Computed values

r2SCAN+rVV10 predicts that NaYZnCl6 (sodium yttrium zinc chloride) [P-31c, no. 163] has a mean net atomic charge of Na from Bader analysis of 0.89 e, a mean net atomic charge of Y from Bader analysis of 2.19 e, a mean net atomic charge of Zn from Bader analysis of 1.24 e and a mean net atomic charge of Cl from Bader analysis of -0.72 e.
r2SCAN+rVV10 predicts that C30H30N4O8 [P-1] has a mean net atomic charge of C from Bader analysis of 0.36 e, a mean net atomic charge of H from Bader analysis of 0.15 e, a mean net atomic charge of O from Bader analysis of -1.23 e and a mean net atomic charge of N from Bader analysis of -1.31 e.
r2SCAN+rVV10 gives C12H10AgN3O5 [C2] a mean net atomic charge of Ag from Bader analysis of 0.63 e, a mean net atomic charge of C from Bader analysis of 0.34 e, a mean net atomic charge of O from Bader analysis of -0.82 e, a mean net atomic charge of N from Bader analysis of -0.58 e and a mean net atomic charge of H from Bader analysis of 0.12 e.
DFT-r2SCAN predicts that BaMgCdF6 [Imma] has a mean net atomic charge of Ba from Bader analysis of 1.75 e, a mean net atomic charge of Mg from Bader analysis of 1.79 e, a mean net atomic charge of Cd from Bader analysis of 1.52 e and a mean net atomic charge of F from Bader analysis of -0.84 e.
r2SCAN+rVV10 predicts that Cs3Nb2AsSe11 [Cc, no. 9] has a mean net atomic charge of Cs from Bader analysis of 0.81 e, a mean net atomic charge of Nb from Bader analysis of 1.73 e, a mean net atomic charge of As from Bader analysis of 0.44 e and a mean net atomic charge of Se from Bader analysis of -0.57 e.
DFT-r2SCAN predicts that Bi6GaO12 [R-3] has a mean net atomic charge of Bi from Bader analysis of 2.06 e, a mean net atomic charge of Ga from Bader analysis of 2.01 e and a mean net atomic charge of O from Bader analysis of -1.20 e.
r2SCAN+rVV10 gives FrRbAu4P2 [I-4m2] a mean net atomic charge of Fr from Bader analysis of 0.81 e, a mean net atomic charge of Rb from Bader analysis of 0.84 e, a mean net atomic charge of Au from Bader analysis of -0.34 e and a mean net atomic charge of P from Bader analysis of -0.16 e.
DFT-r2SCAN gives LuCu3Al2 [Cmmm] a mean net atomic charge of Lu from Bader analysis of 1.64 e, a mean net atomic charge of Cu from Bader analysis of -1.19 e and a mean net atomic charge of Al from Bader analysis of 0.96 e.
DFT-r2SCAN predicts that intermetallic FeAl [P4/mmm, no. 123] has a mean net atomic charge of Fe from Bader analysis of -1.39 e and a mean net atomic charge of Al from Bader analysis of 1.39 e.
DFT-r2SCAN predicts that intermetallic Ag2In5 [I4/mmm, no. 139] has a mean net atomic charge of Ag from Bader analysis of -0.18 e and a mean net atomic charge of In from Bader analysis of 0.07 e.
DFT-r2SCAN gives YFeNi2 [P63/mmc] a mean net atomic charge of Y from Bader analysis of 1.69 e, a mean net atomic charge of Fe from Bader analysis of 0.02 e and a mean net atomic charge of Ni from Bader analysis of -0.86 e.
r2SCAN+rVV10 predicts that C18H2BrClF10 [P-1, no. 2] has a mean net atomic charge of C from Bader analysis of 0.37 e, a mean net atomic charge of H from Bader analysis of 0.10 e, a mean net atomic charge of Br from Bader analysis of -0.05 e, a mean net atomic charge of Cl from Bader analysis of -0.19 e and a mean net atomic charge of F from Bader analysis of -0.67 e.
DFT-r2SCAN gives intermetallic TaNbMnRu [P4mm, no. 99] a mean net atomic charge of Ta from Bader analysis of 0.96 e, a mean net atomic charge of Nb from Bader analysis of 0.90 e, a mean net atomic charge of Mn from Bader analysis of -0.63 e and a mean net atomic charge of Ru from Bader analysis of -1.23 e.
DFT-r2SCAN predicts that La3Mn2C6 [P63/m] has a mean net atomic charge of La from Bader analysis of 1.65 e, a mean net atomic charge of Mn from Bader analysis of 0.70 e and a mean net atomic charge of C from Bader analysis of -1.06 e.
DFT-r2SCAN gives Sc2Ni4ZnGa3 [P-4m2] a mean net atomic charge of Sc from Bader analysis of 1.62 e, a mean net atomic charge of Ni from Bader analysis of -0.68 e, a mean net atomic charge of Zn from Bader analysis of -0.06 e and a mean net atomic charge of Ga from Bader analysis of -0.16 e.
DFT-r2SCAN gives langasite-type Ca3Al3TaSi2O14 a mean net atomic charge of Ca from Bader analysis of 1.66 e, a mean net atomic charge of Al from Bader analysis of 2.57 e, a mean net atomic charge of Ta from Bader analysis of 3.05 e, a mean net atomic charge of Si from Bader analysis of 3.31 e and a mean net atomic charge of O from Bader analysis of -1.60 e.
DFT-r2SCAN predicts that intermetallic RhPd2Pt [P4/mmm, no. 123] has a mean net atomic charge of Rh from Bader analysis of 0.10 e, a mean net atomic charge of Pd from Bader analysis of 0.04 e and a mean net atomic charge of Pt from Bader analysis of -0.17 e.
DFT-r2SCAN predicts that TiVGeC [P-6m2] has a mean net atomic charge of Ti from Bader analysis of 1.51 e, a mean net atomic charge of V from Bader analysis of 1.29 e, a mean net atomic charge of Ge from Bader analysis of -0.91 e and a mean net atomic charge of C from Bader analysis of -1.89 e.
r2SCAN+U+rVV10 predicts that K3Na8Fe(NO3)2(SO4)6·6H2O [R-3] has a mean net atomic charge of O from Bader analysis of -1.27 e.
DFT-r2SCAN predicts that Ag2MgP2S6 [C2/c, no. 15] has a mean net atomic charge of Ag from Bader analysis of 0.43 e, a mean net atomic charge of Mg from Bader analysis of 1.70 e, a mean net atomic charge of P from Bader analysis of 1.24 e and a mean net atomic charge of S from Bader analysis of -0.84 e.
DFT-r2SCAN gives Mg2(O2)F5 [Cmmm, no. 65] a mean net atomic charge of Mg from Bader analysis of 1.80 e, a mean net atomic charge of O from Bader analysis of 0.26 e and a mean net atomic charge of F from Bader analysis of -0.82 e.
r2SCAN+rVV10 gives BaSr2Po3 [P-3m1, no. 164] a mean net atomic charge of Ba from Bader analysis of 1.37 e, a mean net atomic charge of Sr from Bader analysis of 1.47 e and a mean net atomic charge of Po from Bader analysis of -1.43 e.
DFT-r2SCAN gives intermetallic Rh2IrPt [P4/mmm, no. 123] a mean net atomic charge of Rh from Bader analysis of 0.14 e, a mean net atomic charge of Ir from Bader analysis of -0.05 e and a mean net atomic charge of Pt from Bader analysis of -0.24 e.
DFT-r2SCAN gives intermetallic Pt4Cu7Au [P-3m1, no. 164] a mean net atomic charge of Pt from Bader analysis of -0.34 e, a mean net atomic charge of Cu from Bader analysis of 0.23 e and a mean net atomic charge of Au from Bader analysis of -0.23 e.